{"formula": "ordered MgZn2Sb0.5As1.5", "sg": "Cm", "xc": "PBEsol", "average distance from As to its 7 nearest neighbors [angstrom]": 2.670, "average distance from Sb to its 7 nearest neighbors [angstrom]": 2.784}